Computed values

| Formula | Space group | Functional | Bulk modulus of elasticity [GPa] |
|---|---|---|---|
| Tl₂Ta₂HP₇O₂₄ | P2₁/m | r2SCAN | 32.3 |
| ZrScP | Pnma | r2SCAN | 121 |
| MoZr₆Te₂ | P-62m | r2SCAN | 114 |
| HfSrS₃ | R3c | r2SCAN | 69.5 |
| Ca₂Sr | I4/mmm | r2SCAN | 15.2 |
| TiNbAs2 | P-3m1 | r2SCAN | 129 |
| V3W3B8 | Pmm2 | r2SCAN | 319 |
| Ni₂WC₈N₈ | I4/mcm | r2SCAN | 34.4 |
| AuTi₄SbN₂ | P-6m2 | r2SCAN | 163 |
| AlYSe₃ | Cmc2₁ | r²SCAN+rVV10 | 28.5 |
| BiSr₃As | Pmmn | r²SCAN+rVV10 | 34.3 |
| TaFrB₂O₆ | Pmn2₁ | r2SCAN | 99.7 |
| Hf4MnRu3 | Pmmm | r2SCAN | 199 |
| Zr11Os4 | Fm-3m | r2SCAN | 143 |
| Zr₃La₄O₁₂ | P-1 | r2SCAN | 144 |
| C₁₁H₁₁CuNO₇ | P-1 | r²SCAN+rVV10 | 16.7 |